First-principles data

YPtP (space group P-6m2)
functional: WC
remark: doubtful: it includes the strain energy of another functional's geometry
formation energy: -1.41 eV/atom